First-principles data

amorphous In-Ga-Zn-O (In:Ga:Zn = 3:1:2), H on metal at an O vacancy holding one H (charge +1) | HSE06 on r2SCAN geometries (remark: such values missed their lab check, which had only other elements; a learned potential made the glass; some sites aren't minima in HSE06; some sites include a lasting rearrangement of the glass) | size of the quadrupole coupling C_Q of ²H (mean over the 7 sites where it's bonded to 1 In and 1 Zn): 0.051 MHz
amorphous In-Ga-O with In:Ga = 1:5, hydroxyl's H at interstitial H (charge -1; with two electrons trapped on metals) | HSE06 on r2SCAN geometries (remark: such values missed their lab check, which had only other elements; a learned potential made the glass; some sites include a lasting rearrangement of the glass; most sites are probably less stable than at charge +1) | avg. absolute ²H QCC (C_Q, 8 sites): 0.233 MHz | minimum magnitude of the ²H quadrupolar coupling constant C_Q over 8 sites: 0.153 MHz | magnitude of the ²H NQCC C_Q, highest of 8 sites: 0.305 MHz | 1σ dispersion in the magnitude of C_Q (e²qQ/h) for ²H over 8 sites: 0.050 MHz
amorphous In2O3 (a-In2O3), H on metal at an O vacancy holding two H (charge +2) | LAK on r2SCAN geometries (remark: such values missed their lab check, which had only other elements; a learned potential made the glass) | avg. absolute ²H QCC (C_Q, 4 sites): 0.047 MHz | minimum magnitude of the ²H quadrupolar coupling constant C_Q over 4 sites: 0.035 MHz | magnitude of the ²H NQCC C_Q, highest of 4 sites: 0.055 MHz | 1σ dispersion in the magnitude of C_Q (e²qQ/h) for ²H over 4 sites: 0.009 MHz
amorphous In-Ga-Zn-O (In:Ga:Zn = 2:1:2), H on metal at interstitial H (charge -1) | r²SCAN (remark: such values missed their lab check, which had only other elements; a learned potential made the glass; some sites aren't minima in HSE06; some sites include a lasting rearrangement of the glass; most sites probably have a lower form) | size of the quadrupole coupling C_Q of ²H (mean over the 3 sites where it's bonded to 2 Zn): 0.061 MHz
InGaZnO4 (amorphous, low density, 5.53 g/cm³), H on metal at an O vacancy holding two H (charge 0) | HSE06 on r2SCAN geometries (remark: such values missed their lab check, which had only other elements; a learned potential made the glass; some sites aren't minima in HSE06; some sites include a lasting rearrangement of the glass) | size of the quadrupole coupling C_Q of ²H (mean over the 3 sites where it's bonded to 1 In and 1 Ga): 0.070 MHz | size of the quadrupole coupling C_Q of ²H (mean over the 4 sites where it's bonded to 1 In and 1 Zn): 0.069 MHz
amorphous In-Ga-Zn-O (In:Ga:Zn = 1:3:2), H on metal at interstitial H (charge -1) | r²SCAN (remark: such values missed their lab check, which had only other elements; a learned potential made the glass; some sites aren't minima in HSE06; some sites include a lasting rearrangement of the glass; most sites probably have a lower form) | size of the quadrupole coupling C_Q of ²H (mean over the 8 sites where it's bonded to 1 In and 1 Zn): 0.053 MHz | size of the quadrupole coupling C_Q of ²H (mean over the 3 sites where it's bonded to 2 Zn): 0.069 MHz
amorphous In-Ga-Zn-O (In:Ga:Zn = 1:1:2), H on metal at an O vacancy holding two H (charge 0) | LAK on r2SCAN geometries (remark: such values missed their lab check, which had only other elements; a learned potential made the glass; some sites include a lasting rearrangement of the glass) | avg. absolute ²H QCC (C_Q, 10 sites): 0.070 MHz | minimum magnitude of the ²H quadrupolar coupling constant C_Q over 10 sites: 0.053 MHz | magnitude of the ²H NQCC C_Q, highest of 10 sites: 0.090 MHz | 1σ dispersion in the magnitude of C_Q (e²qQ/h) for ²H over 10 sites: 0.012 MHz
amorphous Ga-Zn oxide (Ga:Zn = 2:1), hydroxyl's H at interstitial H (charge -1; with two electrons trapped on metals) | r²SCAN (remark: such values missed their lab check, which had only other elements; a learned potential made the glass; most sites include a lasting rearrangement of the glass; most sites are probably less stable than at charge +1) | avg. absolute ²H QCC (C_Q, 6 sites): 0.220 MHz | minimum magnitude of the ²H quadrupolar coupling constant C_Q over 6 sites: 0.168 MHz | magnitude of the ²H NQCC C_Q, highest of 6 sites: 0.296 MHz | 1σ dispersion in the magnitude of C_Q (e²qQ/h) for ²H over 6 sites: 0.046 MHz
amorphous In-Ga-Zn-O (In:Ga:Zn = 2:2:1), hydroxyl's H at interstitial H (charge +1) | r²SCAN (remark: such values missed their lab check, which had only other elements; a learned potential made the glass; some sites include a lasting rearrangement of the glass) | magnitude of the ²H NQCC C_Q, 3-site average for O–H groups bound through O to 2 In and 1 Ga: 0.256 MHz | magnitude of the ²H NQCC C_Q, 4-site average for O–H groups bound through O to 2 In and 1 Zn: 0.240 MHz | size of the quadrupole coupling C_Q of ²H (mean over the 3 sites where its O is bonded to 3 In): 0.217 MHz | magnitude of the ²H NQCC C_Q, 5-site average for O–H groups bound through O to 1 In and 1 Ga: 0.179 MHz | size of the quadrupole coupling C_Q of ²H (mean over the 4 sites where its O is bonded to 1 In, 1 Ga and 1 Zn): 0.264 MHz | magnitude of the ²H NQCC C_Q, 3-site average for O–H groups bound through O to 1 In and 1 Zn: 0.249 MHz
amorphous In-Ga-Zn oxide (In:Ga:Zn = 4:2:3), hydroxyl's H at interstitial H (charge -1; with two electrons trapped on metals) | r²SCAN (remark: such values missed their lab check, which had only other elements; a learned potential made the glass; most sites may ionize in a larger cell; some sites include a lasting rearrangement of the glass; most sites are probably less stable than at charge +1) | magnitude of the ²H NQCC C_Q, 5-site average for O–H groups bound through O to 2 In and 1 Zn: 0.235 MHz | size of the quadrupole coupling C_Q of ²H (mean over the 3 sites where its O is bonded to 3 In): 0.224 MHz | magnitude of the ²H NQCC C_Q, 4-site average for O–H groups bound through O to 1 In and 2 Zn: 0.253 MHz
amorphous In-Ga-Zn-O (In:Ga:Zn = 4:1:1), hydroxyl's H at interstitial H (charge -1; with two electrons trapped on metals) | r²SCAN (remark: such values missed their lab check, which had only other elements; a learned potential made the glass; some sites may ionize in a larger cell; some sites aren't minima in HSE06; some sites include a lasting rearrangement of the glass; most sites are probably less stable than at charge +1) | avg. absolute ²H QCC (C_Q, 16 sites): 0.239 MHz | minimum magnitude of the ²H quadrupolar coupling constant C_Q over 16 sites: 0.151 MHz | magnitude of the ²H NQCC C_Q, highest of 16 sites: 0.295 MHz | 1σ dispersion in the magnitude of C_Q (e²qQ/h) for ²H over 16 sites: 0.045 MHz | size of the quadrupole coupling C_Q of ²H (mean over the 3 sites where its O is bonded to 2 In): 0.226 MHz | magnitude of the ²H NQCC C_Q, 3-site average for O–H groups bound through O to 2 In and 1 Zn: 0.202 MHz
amorphous In-Ga-Zn-O (In:Ga:Zn = 1:3:6), H on metal at an O vacancy holding one H (charge +1) | r²SCAN (remark: such values missed their lab check, which had only other elements; a learned potential made the glass; some sites include a lasting rearrangement of the glass) | avg. absolute ²H QCC (C_Q, 12 sites): 0.056 MHz | minimum magnitude of the ²H quadrupolar coupling constant C_Q over 12 sites: 0.025 MHz | magnitude of the ²H NQCC C_Q, highest of 12 sites: 0.088 MHz | 1σ dispersion in the magnitude of C_Q (e²qQ/h) for ²H over 12 sites: 0.019 MHz